At the DFT-PBE level, HgIn2Se4 (space group I-4) (biaxial ε_∥ = +1.5%, (001) plane) shows a hole mass (harmonic mean over directions) of 0.227 m_e, an energy relative to the unstrained cell of 1.249 meV/atom and a mean in-plane stress, positive in tension of 0.445 GPa.
According to DFT (LDA), Zn2SnGeO6 (space group R3) has a hole mass (harmonic mean over directions) of 2.392 m_e.
According to DFT-PBEsol, HfO6Sr2Zr (space group Fm-3m) (remark: doubtful) has a hole mass (harmonic mean over directions) of 1.221 m_e.
At the DFT (r2SCAN) level, Li5AsO (space group F-43m) shows a hole mass (harmonic mean over directions) of 0.345 m_e.
At the DFT-PBE level, Bi2AlGaO6 (space group R3) shows a hole mass (harmonic mean over directions) of 1.718 m_e.
According to LAK, Ca4O6Pd (space group R-3c) (biaxial ε_∥ = -2.4%, (0001) plane) has a hole mass (harmonic mean over directions) of 2.032 m_e, an energy relative to the unstrained cell of 10.15 meV/atom and a mean in-plane stress, positive in tension of -5.664 GPa.
According to DFT-PBEsol, InO6ScZn3 (space group R3m) has a hole mass (harmonic mean over directions) of 1.085 m_e.
According to DFT-PBE, BaO6SrZr2 (space group Cmcm) (biaxial ε_∥ = -0.8%, (001) plane) (remark: doubtful) has a hole mass (harmonic mean over directions) of 2.163 m_e.
At the DFT-PBEsol level, gahnite (Al2O4Zn) (biaxial ε_∥ = -1.2%, (001) plane) (remark: doubtful) shows a hole mass (harmonic mean over directions) of 0.884 m_e.
According to DFT-PBE, Ge3Si11 (space group Imm2) (uniaxial ε_[100] = +3%, ε_⊥ = 0) (remark: doubtful: the gap is so narrow that the bands may be inverted) has a hole mass (harmonic mean over directions) of 0.190 m_e.
At the DFT-PBEsol level, P2Pd (space group C2/c) (biaxial ε_∥ = +1%, (001) plane) (remark: doubtful: the gap is so narrow that the bands may be inverted) shows a hole mass (harmonic mean over directions) of 0.797 m_e.
According to DFT-PBE, BiNbO4 (space group Cmmm) has a hole mass (harmonic mean over directions) of 0.361 m_e.
At the SCAN level, Cs2Pb2Br3I3 (space group Pmmm) shows a hole mass (harmonic mean over directions) of 0.171 m_e.
According to DFT-PBE, β-AlH4Li (remark: doubtful) has a hole mass (harmonic mean over directions) of 1.069 m_e.
At the DFT-PBEsol level, Cs6O2BrI (space group P4/mmm) shows a hole mass (harmonic mean over directions) of 0.938 m_e.
At the DFT (LDA) level, C6Cs2IrLiN6 (space group Fm-3m) (under biaxial strain of +3.6% in the (001) plane, other dimensions fixed) (remark: doubtful) shows a hole mass (harmonic mean over directions) of 1.984 m_e.
At the DFT-PBE level, Al2O6PbZr (space group R32) shows a hole mass (harmonic mean over directions) of 1.374 m_e.
According to DFT-PBEsol, AlGa3P4 (space group Cm) (biaxial ε_∥ = +2%, (010) plane) has a hole mass (harmonic mean over directions) of 0.233 m_e, an energy relative to the unstrained cell of 8.720 meV/atom and a mean in-plane stress, positive in tension of 3.498 GPa.
At the DFT (r2SCAN) level, Cd3SSeTe (space group P3m1) shows a hole mass (harmonic mean over directions) of 0.277 m_e.
According to rVV10, Mo3SeTe7W (space group P3m1) (biaxial ε_∥ = -0.75%, (0001) plane) has a hole mass (harmonic mean over directions) of 1.438 m_e, an energy relative to the unstrained cell of 1.322 meV/atom and a mean in-plane stress, positive in tension of -1.107 GPa.
At the DFT-PBEsol level, O4SiSn (space group Pc) (biaxial ε_∥ = +1%, (001) plane) (remark: doubtful) shows a hole mass (harmonic mean over directions) of 5.629 m_e.
At the DFT (r2SCAN) level, Hf2Zr3O10 (space group C2/m) (+1.5% shear strain between [001] and [010]) (remark: doubtful) shows a hole mass (harmonic mean over directions) of 0.711 m_e.
According to PBE+D3, SiGe5N8 (space group Pm) (remark: doubtful) has a hole mass (harmonic mean over directions) of 6.913 m_e.
According to DFT (r2SCAN), IIn (space group Cmcm) has a hole mass (harmonic mean over directions) of 0.272 m_e.
According to DFT-PBE, ScInN2 (space group P-3m1) has a hole mass (harmonic mean over directions) of 0.417 m_e.
At the DFT-PBEsol level, Au6CdSe6Zr (space group R3) (remark: doubtful) shows a hole mass (harmonic mean over directions) of 0.739 m_e.
At the DFT-PBE level, Al2CS (space group R3m) (-3.6% biaxial strain in the (0001) plane) (remark: doubtful) shows a hole mass (harmonic mean over directions) of 0.516 m_e.
According to GFN1-xTB (tight binding), an atomically thin sheet of SSe3W2 (uniaxial ΔL/L_0 = +1% along the in-plane direction orthogonal to a shortest lattice vector) has a hole mass (harmonic mean over directions) of 0.778 m_e, an energy relative to the unstrained cell of 1.010 meV/atom and a uniaxial stress, positive in tension of 1.042 N/m.
According to LDA+U, O6SW (space group P4mm) (remark: doubtful: it relaxed to a cell whose proportions differ from the given one's by over 8%) has a hole mass (harmonic mean over directions) of 1.468 m_e.
According to PBE+D3(BJ), Hf3S6Se2Zr (space group Pm) has a hole mass (harmonic mean over directions) of 0.400 m_e, a shear modulus (Hill average) of 27.79 GPa and a Young's modulus (Hill average) of 67.37 GPa.
According to DFT-PBEsol, Cs2AgTaS4 (space group Fddd) (+3% uniaxial strain along [100]) has a hole mass (harmonic mean over directions) of 1.592 m_e, an energy relative to the unstrained cell of 4.818 meV/atom and a uniaxial stress, positive in tension of 1.631 GPa.
At the DFT-PBEsol level, As2Ga4PSb (space group I-42m) shows a hole mass (harmonic mean over directions) of 0.080 m_e.